Computed values

formula	space group	system	observed	method	remark	result
VRu4Ge3	I4/mmm, tetragonal	(100) facet, 10.6 Å film	-	r²SCAN+D3(BJ)-ATM	-	largest spin moment on one atom 0.000 μB
CaLaNi4In2	Pmm2, orthorhombic	neutral La-on-In antisite (site 1 of 2), 32-atom cell, from the pure elements	-	PBEsol	-	defect formation energy 1.0 eV
Sc8C5	C2/m, monoclinic	Zr substituting for Sc (site 2 of 3), 1 in 16	-	PET-MAD-S 1.6 (machine-learned potential)	-	substitution energy -0.3 eV
MgAl2Se4	I-4, tetragonal	neutral Se interstitial, 56-atom cell, from the pure elements	-	r²SCAN+D4	doubtful: it includes the strain energy of another functional's geometry	defect formation energy 1.7 eV
Ga2Al3As3Sb2	Imm2	-	-	r²SCAN+SOC	doubtful: it includes the strain energy of another functional's geometry	energy of formation -0.4 eV per atom
A15 Ti3Pt	-	-	-	PBEsol	-	density of states within about 0.4 eV of the Fermi level 1.206 states/eV per atom; shear modulus (Hill average) 64.50 GPa; Young's modulus (Hill average) 172.1 GPa; elastic constant C11 275.2 GPa; elastic constant C12 121.0 GPa; elastic constant C44 57.24 GPa
RuNi3Cu2	P3m1, trigonal	-	-	PET-OMat-S (machine-learned potential)	-	elastic constant C44 71.61 GPa; Poisson's ratio (Hill average) 0.310; longitudinal speed of sound in a polycrystal 5.641 km/s; transverse speed of sound in a polycrystal 2.961 km/s; elastic Debye temperature 433.4 K
Ca4MgS5	Immm, orthorhombic	-	-	SevenNet-0 (machine-learned potential)	-	energy of formation -2.0 eV per atom
Sn4SbP2	R-3m, rhombohedral	(10-11) facet, 3.5 Å film	-	optB88-vdW	doubtful: it includes the strain energy of another functional's geometry	surface energy 0.6 J/m²
Fr2Se	Fm-3m, cubic	(110) facet, 11.9 Å film	-	HSEsol	-	calculated band gap 1.9 eV
RuPt4NiGe4	Amm2, orthorhombic	-	-	HISS	-	density of states within about 0.4 eV of the Fermi level 0.339 states/eV per atom
La3Pt2NiIn3	P-62m	(10-10) surface, 6.6 Å film	-	LDA	-	work function 3.0 eV
LaAu9Zn3	P-1, triclinic	neutral La-on-Au antisite (12-fold site), 26-atom cell	-	r2SCAN	-	density of states within about 0.4 eV of the Fermi level 0.345 states/eV per atom
FeCo6Ge	P-6m2, hexagonal	-	-	LDA	-	density of states within about 0.4 eV of the Fermi level 1.422 states/eV per atom; spin polarisation near the Fermi level -30.39 %; largest spin moment on one atom 2.268 μB
Au5Sn	R32, rhombohedral	(10-10) facet, 8.8 Å film	bulk Au5Sn (R32): band gap = 0 eV (a metal, no gap)	HSE06	-	calculated band gap 0.0 eV
Si5GeSn4	C2, monoclinic	Ga substituting for Si (site 5 of 5), 1 in 15	-	PET-OMAD-S (machine-learned potential)	-	substitution energy -0.1 eV
Nb2WMo8	C2/m, monoclinic	(100) facet, 7.8 Å film	-	PBEsol	-	surface energy 3.3 J/m²
RbGeSbBr6	P312, trigonal	neutral Rb interstitial, 27-atom cell	-	r²SCAN+D3(BJ)-ATM	doubtful: the cell's symmetry or starting geometry may have kept it from a lower structure	calculated widest gap near the Fermi level 1.648 eV; calculated gap between filled and empty levels 0.788 eV
V2WTa2C5	R3m, rhombohedral	neutral W-on-Ta antisite (site 1 of 2), 40-atom cell, from the pure elements	-	PBEsol	doubtful: the cells may differ in a second way, such as a distortion that only some of them made, so their differences needn't come from the stated change	defect formation energy 1.5 eV
CaAg2GeSi	I4mm, tetragonal	neutral Si-on-Ge antisite, 25-atom cell	-	r²SCAN-L	-	density of states within about 0.4 eV of the Fermi level 0.315 states/eV per atom
Ba2Sr7	P-3m1, trigonal	-	-	PBEsol	-	density of states within about 0.2 eV of the Fermi level 1.274 states/eV per atom; shear modulus (Hill average) 6.64 GPa; Young's modulus (Hill average) 16.77 GPa; elastic constant C11 26.08 GPa; elastic constant C12 6.56 GPa; elastic constant C13 2.73 GPa
Yb5Si3	P6_3/mcm, hexagonal	(10-11) facet, 4.8 Å film	-	PBEsol	-	work function 2.9 eV
Ba3LaO4	C2/m, monoclinic	(010) facet, 5.7 Å film	-	BEEF-vdW	doubtful: it includes the strain energy of another functional's geometry	surface energy 0.8 J/m²
Cs2TlH3F6	C2/m, monoclinic	-	-	WC	-	volume 21 Å³ per atom